First-principles data

Calculations on Zn3HgSn8 (space group Pm-3m) with vdW-DF3-opt1 yield a theoretical band gap of 0.00 eV.
Calculations on 312 MAX phase Ti3C2Ge ((0001)-plane biaxial strain: +1.6%) with AM05 yield a theoretical band gap of 0.00 eV. Experiment gives unstrained Ti3C2Ge (MAX phase, P63/mmc) a band gap of 0 eV (a metal, no gap).
With B3LYP, we obtain for trigonal GaAl2AsBi2 (space group P3m1) (remark: doubtful: the k-mesh, or the interpolation on it, may be too coarse) a theoretical band gap of 0.38 eV.
Calculations on tetragonal Ga2AsBi (space group I-42d) with MN12-SX yield a theoretical band gap of 0.00 eV.
Calculations on CsCl-type HfNi with DFT-LDA yield a theoretical band gap of 0.00 eV.
Calculations on cubic boron monoarsenide (space group F-43m) with GLLB-SC yield a theoretical band gap of 1.73 eV. Experimentally, it has a band gap of 1.81 eV (cubic).
With evGW0@r2SCAN, we obtain for hexagonal cesium copper telluride (CsCuTe) (space group P-6m2) a theoretical band gap of 1.35 eV.
With DSH, we obtain for chalcopyrite beryllium silicon nitride (at 7.5 gigapascals) a theoretical band gap of 5.73 eV.